[r²SCAN] rhombohedral MoCo3N4 (R3m, rhombohedral): max. atomic moment = 1.82 μ_B, net magnetization = 0.00 T, absolute spin polarisation at the Fermi level = 0.00 %, FM stabilisation energy against the most favourable competing order = -7 meV per magnetic atom
[r2SCAN+rVV10] rhombohedral PbTlYb3Pm3N2 (R-3m, rhombohedral) (remark: 4f moments left out; the magnetic order is undecided): max. atomic moment = 0.18 μ_B, net magnetization = 0.01 T, absolute spin polarisation at the Fermi level = 28 %, FM stabilisation energy against the most favourable competing order = -1.3 meV per magnetic atom